DFT results

r2SCAN+rVV10 gives NiGa2Te4 [P1, no. 1] (remark: may be too low, without LO-TO splitting) a highest lattice vibrational frequency of 222 cm⁻¹. r2SCAN gives MgZn2O3 [Cc] a Fröhlich coupling constant αh of 3.2 and a Fröhlich coupling constant αe of 0.96.